Q: What does DFT-r2SCAN give for V3GaN (Cmcm) (remark: without LO-TO splitting)?
A: The highest-frequency Γ mode without LO–TO splitting is 641 cm⁻¹.